First-principles data

AsTeSe2 (P1) | HSE06 with spin-orbit coupling | offset of the smallest direct gap above the band gap from the HSE06 hybrid functional with spin-orbit interaction: 0.14 eV | valley splitting Δv of the valence band edge at the HSE06 level: 0.000 meV | Rashba character of the spin texture around the conduction band minimum in HSE06: 35 %
orthorhombic AlGa2N3 (#36) | HSE06 with spin-orbit coupling | offset of the smallest direct gap above the band gap from the HSE06 hybrid functional with spin-orbit interaction: 0.00 eV | HSE06-calculated overall uniaxial share of spin polarisation at the valence band edge: 65 % | valley splitting Δv of the valence band edge at the HSE06 level: 0.000 meV | Rashba character of the spin texture around the conduction band minimum in HSE06: 0.00 % | HSE06 Rashba fraction of the VBM spin texture: 96 %
monoclinic As3Ga5Te3 (#8) | HSE06 with spin-orbit coupling | offset of the smallest direct gap above the band gap from the HSE06 hybrid functional with spin-orbit interaction: 0.00 eV